Pr6O6S5 in Amm2 by HSE (remark: 4f levels left out) => calculated energy gap 2.7 eV